Calculated properties

Calculations on Ti2FeIr2CuGa2 (P-4m2) (biaxially strained by -1% in the (001) plane) with DFT (r2SCAN) yield a N(E) within ~0.2 eV of E_F of 0.378 states/eV per atom, a spin polarization P close to the Fermi level of 14.77 % and a maximum local spin moment of 1.966 μB.
Calculations on V3MnAl2C2 (P3m1) with PBEsol+DMFT yield a largest persistent d-electron local moment in the paramagnet of 0.982 μB, a largest equal-time local magnetic moment of any d shell of 2.121 μB and a quasiparticle mass renormalization of 1.723.